Q: What does ωB97X-D3(BJ) give for the transition state of the gas-phase oxygen transfer Rh(hfac)(CO)2 + N2O → RhO(hfac)(CO)2 + N2 (triplet path; hfac: hexafluoroacetylacetonate)?
A: The N-O distance (breaking bond) is 1.52 Å, the N-O Mayer bond order (breaking bond) is 0.75, the Rh-O distance (forming bond) is 2.13 Å and the Rh-O Mayer bond order (forming bond) is 0.71.

Q: What does ωB97X-D3(BJ) give for the transition state of the gas-phase oxygen transfer Ru(cymene) + N2O → RuO(cymene) + N2 (triplet path, step 2 of 2; cymene: p-cymene)?
A: The N-O distance (bond that the reaction breaks) is 1.55 Å, the N-O Mayer bond order (bond that the reaction breaks) is 0.75, the Ru-O distance (bond that the reaction forms) is 1.99 Å and the Ru-O Mayer bond order (bond that the reaction forms) is 0.66.